Hg5SeTe4 (I-4) | PET-OMAD-S (machine-learned potential) | frequency of the lowest Γ-point optical mode (negative values denote imaginary frequencies) 17.85 cm-1